Simulation summary

According to r2SCAN+rVV10, a rutile (100) TiO2/GeO2 SL (period of 1 + 1 cation planes, relaxed to zero stress) (remark: not checked against measurements) has a total energy referenced to 0.5 rutile-phase TiO2 plus 0.5 rutile-phase GeO2 of 23.0 meV per formula unit.